## clean Co(0001) surface, surface Co atom (bonded to 9 Co, and to C and O of the adsorbate; level with the adsorbate-free surface's top heavy atom; one of 3 alike) beside the adsorbed product of the step CCTBA → CO* + C11H10Co2O5* (CCTBA dissociates at its Co-C bond), adsorption density 1.19 nm⁻²
PBEsol ΔSCF on r2SCAN+rVV10 geometries results
remark: its lab check passed, but had no case like this; the product may have lower forms; about the mean of a spin-split line
Co 2p3/2 binding energy shift relative to the substrate peak: -0.13 eV